{"formula": "BiLi3Pd4", "sg": "Pmma", "xc": "r²SCAN", "mass density [g/cm3]": 8.91, "signed distance to the hull of all other phases (positive above) [meV/atom]": 15, "cohesive energy of the solid [eV/atom]": 3.35, "density of states at the Fermi level [per eV per atom]": 0.28}
{"formula": "Mg4TeSe2S", "sg": "I-42m", "xc": "r²SCAN", "mass density [g/cm3]": 3.19, "cohesive energy of the solid [eV/atom]": 3.53}
{"formula": "BaS2Sn", "sg": "P21/c", "xc": "r²SCAN+rVV10", "mass density [g/cm3]": 4.62, "signed distance to the hull of all other phases (positive above) [meV/atom]": -15, "cohesive energy of the solid [eV/atom]": 4.49, "experiment": "density 4.6298 g/cm³ (monoclinic, from X-ray cell)"}
{"formula": "HfPS", "sg": "Immm", "xc": "HSE", "mass density [g/cm3]": 7.60, "signed distance to the hull of all other phases (positive above) [meV/atom]": -10}
{"formula": "Cr3GaN", "sg": "P-4m2", "xc": "r²SCAN", "mass density [g/cm3]": 6.35, "signed distance to the hull of all other phases (positive above) [meV/atom]": 45, "cohesive energy of the solid [eV/atom]": 3.97, "density of states at the Fermi level [per eV per atom]": 0.48}
{"formula": "Li2SnF6", "sg": "P-31m", "xc": "r²SCAN+rVV10", "mass density [g/cm3]": 4.35, "signed distance to the hull of all other phases (positive above) [meV/atom]": -82, "cohesive energy of the solid [eV/atom]": 4.37}
{"formula": "Co2In4SbZr4", "sg": "P2/m", "xc": "r²SCAN", "mass density [g/cm3]": 7.86, "signed distance to the hull of all other phases (positive above) [meV/atom]": 103, "cohesive energy of the solid [eV/atom]": 4.44, "density of states at the Fermi level [per eV per atom]": 0.37}
{"formula": "CaGeMgO4", "sg": "Pnma", "xc": "r²SCAN", "mass density [g/cm3]": 3.73, "signed distance to the hull of all other phases (positive above) [meV/atom]": 0, "cohesive energy of the solid [eV/atom]": 5.40}
{"formula": "Ca7H26Ra6", "sg": "C2/m", "xc": "r²SCAN", "mass density [g/cm3]": 4.09, "signed distance to the hull of all other phases (positive above) [meV/atom]": 73, "cohesive energy of the solid [eV/atom]": 2.69}
{"formula": "Mn6N", "sg": "C2/m", "xc": "r²SCAN", "mass density [g/cm3]": 6.19, "signed distance to the hull of all other phases (positive above) [meV/atom]": 6, "cohesive energy of the solid [eV/atom]": 3.67, "density of states at the Fermi level [per eV per atom]": 0.61}
{"formula": "dehydroxylated pyrophyllite (Al2O11Si4)", "xc": "r²SCAN+rVV10", "mass density [g/cm3]": 2.62, "signed distance to the hull of all other phases (positive above) [meV/atom]": 56, "cohesive energy of the solid [eV/atom]": 6.52}
{"formula": "B2FeMn2", "sg": "P4/mbm", "xc": "r²SCAN", "mass density [g/cm3]": 6.96, "signed distance to the hull of all other phases (positive above) [meV/atom]": 35, "cohesive energy of the solid [eV/atom]": 5.03, "density of states at the Fermi level [per eV per atom]": 0.52}
{"formula": "antifluorite rubidium monoxide", "xc": "r²SCAN", "mass density [g/cm3]": 4.04, "signed distance to the hull of all other phases (positive above) [meV/atom]": -129, "cohesive energy of the solid [eV/atom]": 2.50, "experiment": "density 4 g/cm³, cohesive energy 2.56 eV per atom (atomization enthalpy at 298 K, from measured heats, thermochemical cycle)"}
{"formula": "P2Se6Zr", "sg": "R3", "xc": "r²SCAN", "mass density [g/cm3]": 3.98, "signed distance to the hull of all other phases (positive above) [meV/atom]": -12, "cohesive energy of the solid [eV/atom]": 3.68}
{"formula": "Fe9Ge", "sg": "C2/m", "xc": "r²SCAN", "mass density [g/cm3]": 8.09, "signed distance to the hull of all other phases (positive above) [meV/atom]": -8, "cohesive energy of the solid [eV/atom]": 4.64, "density of states at the Fermi level [per eV per atom]": 0.42, "experiment": "Fe0.9Ge0.1 (α solid solution, Im-3m): density 7.97 g/cm³ (heat treated at 1000 C)"}
{"formula": "Si7Ti4Zn", "sg": "I-4m2", "xc": "r²SCAN", "mass density [g/cm3]": 4.38, "signed distance to the hull of all other phases (positive above) [meV/atom]": 33, "cohesive energy of the solid [eV/atom]": 4.92, "density of states at the Fermi level [per eV per atom]": 0.37}